First-principles data

With DFT-r2SCAN, we obtain for W₃CrO₁₂ in Cm (+1% biaxial strain in the (001) plane) a maximum first-shell W–neighbour separation r_max of 2.221 Å and an out-of-plane strain ε⊥ for the (001) orientation of -1.284 %. With DFT-r2SCAN, we obtain for HfTaW₂C₄ in C2/m (+1.6% biaxial strain in the (001) plane) a maximum first-shell W–neighbour separation r_max of 2.340 Å and an out-of-plane strain ε⊥ for the (001) orientation of -0.894 %. Calculations on WAs in Pnma (+2% biaxial strain in the (001) plane) with DFT-r2SCAN yield a maximum first-shell W–neighbour separation r_max of 2.781 Å and an out-of-plane strain ε⊥ for the (001) orientation of -1.637 %. Calculations on TaWCo₆ in Pmm2 (-2% biaxial strain in the (001) plane) with DFT-PBEsol yield a maximum first-shell W–neighbour separation r_max of 2.568 Å and an out-of-plane strain ε⊥ for the (001) orientation of 1.819 %.